We ran rev-vdW-DF2 on the band of the O-H stretch of weakly hydrogen-bonded OH2 bonded to Y (one mode per cell) at the reacting site after the step Y-O-H* + HfCl4 → Y-O-HfCl3* + HCl (earlier: YCp3 binds at O-H and loses Cp as CpH, then H2O replaces the grafted group's Cp with OH, releasing CpH (twice)) on α-cristobalite SiO2(101) with 4.9 single silanols per nm² (1.6 nm² cell) (remark: not checked against measurements; one OH had gained or lost an atom beforehand, which the equation doesn't show; the product may have lower forms) and found that its IR intensity per cell with the field normal to the surface is 31 km/mol.